First-principles data

Crystal	Symmetry	Case	Method	Remark	E_sol(Zn), μ_Zn = E_bulk(Zn), μ_C = E(diamond) [eV]
TaC (tantalum(IV) carbide)	Fm-3m	C-site Zn	PBEsol on r2SCAN geometries	not checked against measurements	4.01